Ba2CrRuO6 (P63mc), transition: Curie | PBE force theorem, mean field | Curie point from molecular-field theory with force-theorem exchange constants 981 K